Simulation summary

Cu2O (Pn-3m), interstitial Ni by HSE06 (remark: a lower state may be missing; spin-orbit coupling matters here, and is left out; less sure for a partly filled d or f shell; this method missed its lab check) -> (0/1+) donor level above the valence band 1.07 eV, (0/1+) donor level below the conduction band 0.97 eV
β-Si3N4, platinum replacing silicon, spin-polarized, total moment 0 μB at charge state 0 and 1 μB at charge state -1 by DD-r²SCAN -> (1-/0) acceptor level above the valence band 2.44 eV, (1-/0) acceptor level below the conduction band 4.51 eV
Re on Hf's site beside a vacancy of S in free-standing monolayer 1T-HfS2 by HSE06 (remark: such values missed their lab check) -> (1+/2+) double donor level above the valence band 0.96 eV, (1+/2+) double donor level below the conduction band 1.22 eV, charge-state transition energy E(+2/+1) on the absolute vacuum scale -6.10 eV, (0/1+) donor level above the valence band 1.32 eV, (0/1+) donor level below the conduction band 0.86 eV, charge-state transition energy E(+1/0) on the absolute vacuum scale -5.74 eV
4H-SiC (P63mc), Si on C's site, on the quasi-cubic site of C, net spin 1 μB at charge +1 and 0 μB at charge 0 by r2SCAN (remark: this method missed its lab check) -> (0/1+) donor level above the valence band 0.06 eV, (0/1+) donor level below the conduction band 2.55 eV
wurtzite AlN (P63mc), interstitial Cr by DD-RSH-CAM (remark: a lower state may be missing; less sure for a partly filled d or f shell; this method missed its lab check) -> (2+/3+) triple donor level above the valence band 2.52 eV, (2+/3+) triple donor level below the conduction band 3.88 eV, (1+/2+) double donor level above the valence band 3.88 eV, (1+/2+) double donor level below the conduction band 2.52 eV, (0/1+) donor level above the valence band 5.58 eV, (0/1+) donor level below the conduction band 0.82 eV
monoclinic ZrO2 (P21/c), antimony replacing zirconium by G0W0@r²SCAN + r²SCAN relaxation energies (remark: the host's gap may be too narrow; not converged with the cell's size; not checked against measurements) -> (1-/1+) transition level above the valence band 3.19 eV
GaInZnO4 (R3m), hafnium replacing gallium by HSE06 + a hydrogenic model with r²SCAN's band mass (remark: spin-orbit coupling matters here, and is left out; less sure for a partly filled d or f shell; the host's gap may be too narrow; this method missed its lab check) -> (0/1+) donor level above the valence band 3.01 eV, (0/1+) donor level below the conduction band 0.03 eV
ScAl7N8 (Cm), Mg on Sc's site, an ordered alloy by HSE06 (remark: the host's gap may be too narrow; not checked against measurements) -> (1-/0) acceptor level above the valence band 0.85 eV, (1-/0) acceptor level below the conduction band 4.52 eV